Formula, System, Theory, Remark, Smallest bond length d(C–H) [Å], Longest C-H bond distance [Å], Interatomic distance between bonded C and N atoms [Å], z − z(top heavy atom of the adsorbate-free surface) [Å]
α-cristobalite SiO2(101) with OSiMe3 and OH coverages of 2.4 and 2.4 nm⁻², "C atom (in a molecule with no bond to the surface; bonded to 3 H and N; one of 4 alike) of intact adsorbed Zr(NEtMe)4, θ = 0.61 nm⁻²", r²SCAN+rVV10, one of several forms of this termination, 1.09, 1.10, 1.44, 3.2